According to r²SCAN, a HfSnGe2O8(100) slab (Imm2, #44) (t_film = 9.8 Å) has a surface energy of 1.11 J m⁻².

According to DFT-LDA, the (110) surface of Y2CoZn (P4/mmm) (9.6 Å film) (remark: doubtful: it includes the strain energy of another functional's geometry) has a surface energy of 1.24 J m⁻².

According to LAK, a Sn6S2SeTe3(010) slab (C2/m, #12) (t_film = 12.9 Å) (remark: doubtful: it includes the strain energy of another functional's geometry) has a surface energy of -0.11 J m⁻².

According to PBEsol+U, a Na2Cu2ZrS4(010) slab (C2/m, #12) (t_film = 7.4 Å) (remark: doubtful: it includes the strain energy of another functional's geometry) has a surface energy of 0.68 J m⁻².

According to MACE-MPA-0 (machine-learned potential), the (100) surface of Ag4Al3 (Immm) (6.1 Å film) has a surface energy of 0.85 J m⁻².

At the CHGNet 0.3.0 (machine-learned potential) level, a TaPd(100) slab (P4/nmm, #129) (t_film = 9.8 Å) shows a surface energy of 1.76 J m⁻².

According to r²SCAN-L, the (010) surface of Hf2WIrO8 (Cmm2) (10.2 Å film) (remark: doubtful: it includes the strain energy of another functional's geometry) has a surface energy of 0.77 J m⁻².

According to r²SCAN+SOC, the (110) surface of Hf3MoRu2 (P4/mmm) (6.8 Å film) (remark: doubtful: it includes the strain energy of another functional's geometry) has a surface energy of 2.55 J m⁻².

At the HSE level, a Sc4Ni2ZnGa(10-10) slab (R-3m, #166) (t_film = 3.9 Å) (remark: doubtful: it includes the strain energy of another functional's geometry) shows a surface energy of 1.45 J m⁻².

According to r²SCAN+rVV10, an Ag2Sn3Se8(100) slab (C2/m, #12) (t_film = 12.5 Å) has a surface energy of 0.06 J m⁻².

At the MACE-MPA-0 (machine-learned potential) level, a Sc5CoAg4(110) slab (P4/mmm, #123) (t_film = 6.9 Å) shows a surface energy of 1.11 J m⁻².

At the SevenNet-l3i5 (machine-learned potential) level, a Zr3O2(10-11) slab (R-3c, #167) (t_film = 6.9 Å) shows a surface energy of 0.70 J m⁻².

At the r²SCAN+SOC level, a La3PdGa3Ge2(10-10) slab (P-62m, #189) (t_film = 18.8 Å) (remark: doubtful: it includes the strain energy of another functional's geometry) shows a surface energy of 0.84 J m⁻².

At the GGA-PBEsol level, the (110) surface of full-Heusler HfNi2Sn (Fm-3m) (4.4 Å film) shows a surface energy of 1.68 J m⁻².

At the r²SCAN level, a UCuGa(11-20) slab (P63/mmc, #194) (t_film = 9.1 Å) shows a surface energy of 1.49 J m⁻².

At the HSE level, a CaSn2S3(110) slab (I4/mmm, #139) (t_film = 5.7 Å) (remark: doubtful: the reference from which the result counts may be unsound) shows a surface energy of 0.10 J m⁻².

At the r²SCAN+D3(BJ) level, a 2H delafossite YCuO2(11-20) slab (t_film = 8.8 Å) (remark: doubtful: it includes the strain energy of another functional's geometry) shows a surface energy of 1.30 J m⁻².

According to DFT-LDA, a MgSc4C2S(11-20) slab (P-6m2, #187) (t_film = 8.4 Å) (remark: doubtful: it includes the strain energy of another functional's geometry) has a surface energy of 1.68 J m⁻².

According to GGA-PBEsol, an Y3NiGa3Si2(10-10) slab (P-62m, #189) (t_film = 17.6 Å) has a surface energy of 1.23 J m⁻².

According to r²SCAN+rVV10, a ReB2-type RuB2(10-10) slab (t_film = 10.0 Å) (remark: doubtful: it includes the strain energy of another functional's geometry) has a surface energy of 2.66 J m⁻².

According to PET-OMat-S (machine-learned potential), the (110) surface of MgYAu2 (P4/mmm) (4.8 Å film) has a surface energy of 0.74 J m⁻².

According to GGA-PBEsol, a NiAgCu2Al6(11-20) slab (P3m1, #156) (t_film = 6.2 Å) has a surface energy of 1.25 J m⁻².

At the BEEF-vdW level, a Ru2PtAg(11-20) slab (R3m, #160) (t_film = 8.1 Å) (remark: doubtful: it includes the strain energy of another functional's geometry) shows a surface energy of 1.98 J m⁻².

According to HSE, the (100) surface of FePt3Ga (C2/c) (6.5 Å film) (remark: doubtful: it includes the strain energy of another functional's geometry) has a surface energy of 1.49 J m⁻².

At the r²SCAN level, an YNiGa(010) slab (Pnma, #62) (t_film = 4.2 Å) shows a surface energy of 1.46 J m⁻².

At the SevenNet-0 (machine-learned potential) level, an AgZnGaS3(010) slab (Cm, #8) (t_film = 7.6 Å) shows a surface energy of 0.30 J m⁻².

At the MS1 level, a Pd2Ag7(0001) slab (P-31m, #162) (t_film = 20.8 Å) (remark: doubtful: it includes the strain energy of another functional's geometry) shows a surface energy of 0.88 J m⁻².

At the HSE level, the (110) surface of Sr2In3Bi2 (C2/m) (9.5 Å film) (remark: doubtful: it includes the strain energy of another functional's geometry) shows a surface energy of 0.34 J m⁻².

At the r²SCAN+SOC level, an YCu4P2(001) slab (P42/mnm, #136) (t_film = 5.6 Å) (remark: doubtful: it includes the strain energy of another functional's geometry) shows a surface energy of 1.35 J m⁻².

According to PET-OMAD-S (machine-learned potential), the (0001) surface of Pt7Au2 (P-31m) (13.7 Å film) has a surface energy of 1.53 J m⁻².

According to BEEF-vdW, an AgBS2(001) slab (C2/c, #15) (t_film = 4.6 Å) (remark: doubtful: it includes the strain energy of another functional's geometry) has a surface energy of 0.25 J m⁻².

According to GGA-PBEsol, a Cd3HgS2Se2(11-20) slab (R3m, #160) (t_film = 4.2 Å) has a surface energy of 0.27 J m⁻².